Calculated properties

Formula & Space group & Theory & V/N [A^3/atom] \\
\hline
In2HfGeTe6 & P3 & r2SCAN+rVV10 & 31.9 \\